Calculated properties

When AlVO3 (Pnma) is calculated with r2SCAN+U, the magnetic moment on the vanadium atom is 1.59 Bohr magnetons.

We ran DFT-r2SCAN on Ce2AgO2S2 (P-3m1) and found that its magnetic moment on the cerium atom is 0.51 Bohr magnetons and its magnetic moment on the oxygen atom is -0.03 Bohr magnetons.

We ran DFT-r2SCAN on K2EuIO6 (Fm-3m) and found that its magnetic moment on the europium atom is 5.93 Bohr magnetons.

We ran DFT-r2SCAN on Ce2RuAl (P63cm) and found that its magnetic moment on the ruthenium atom is -0.08 Bohr magnetons.

When Hf3NbCo8 (R3m) is calculated with DFT-r2SCAN, the magnetic moment on the niobium atom is 0.04 Bohr magnetons.

When inverse Heusler Fe2RhSi is calculated with DFT-r2SCAN, the magnetic moment on the rhodium atom is 0.36 Bohr magnetons and the magnetic moment on the silicon atom is -0.06 Bohr magnetons.

When NiMnIO6 (C2/c) is calculated with r2SCAN+U, the magnetic moment on the nickel atom is 1.62 Bohr magnetons and the magnetic moment on the manganese atom is 3.65 Bohr magnetons.

We ran r2SCAN+U on A-site-ordered perovskite YbCu3Mn4O12 and found that its magnetic moment on the ytterbium atom is -0.76 Bohr magnetons, its magnetic moment on the copper atom is -0.64 Bohr magnetons, its magnetic moment on the manganese atom is 2.82 Bohr magnetons and its magnetic moment on the oxygen atom is -0.10 Bohr magnetons.

When K2HgUI6 (R3) is calculated with r2SCAN+U, the magnetic moment on the uranium atom is 2.10 Bohr magnetons.

We ran DFT-r2SCAN on TiCoGa (P-62m) and found that its magnetic moment on the titanium atom is -0.05 Bohr magnetons.

We ran r2SCAN+U on Tl2Cu3CrF12 (C2/m) and found that its magnetic moment on the chromium atom is 1.64 Bohr magnetons.

When RaTc2P2 (I4/mmm) is calculated with DFT-r2SCAN, the magnetic moment on the technetium atom is 0.28 Bohr magnetons.